Formula; Space group; Case; Theory; Remark; Equilibrium activation energy of diffusion by W vacancies, from its most stable site (W-rich) [eV]; Equilibrium activation energy of diffusion by W vacancies, from its most stable site (C-rich) [eV]
trigonal CW2; P-31m, no. 162; Sb dissolved, chemical-potential range limited by precipitation of the pure elements or by vacancies forming spontaneously, without other compounds as competing phases; optB86b-vdW on r2SCAN geometries; "the same calculation in r2SCAN missed its lab check; this route is in doubt"; 3.62; 3.54
hexagonal CW; P-6m2, no. 187; Ta dissolved, chemical-potential range limited by precipitation of the pure elements or by vacancies forming spontaneously, without other compounds as competing phases; optB86b-vdW on r2SCAN geometries; the same calculation in r2SCAN missed its lab check; 10.25; 9.76